Ac2O2BrCl in P4mm by PBE0 (remark: doubtful: it includes the strain energy of another functional's geometry) => AcOCl–AcOBr mixing energy (P4/nmm endmembers as reference) 4.904 meV atom⁻¹